hexagonal C2Cr4GeSn (space group P-6m2, #187) was studied in r2SCAN, where its mean atoms-in-molecules (AIM) basin volume for Cr equals 9.7 Å³, its mean atoms-in-molecules (AIM) basin volume for Sn equals 22.9 Å³, its mean atoms-in-molecules (AIM) basin volume for Ge equals 19.2 Å³ and its mean atoms-in-molecules (AIM) basin volume for C equals 10.8 Å³.